Simulation summary

According to HSE06@PBE, Ba3O2Se (I4/mmm) has a calculated lowest direct bandgap of 2.706 eV.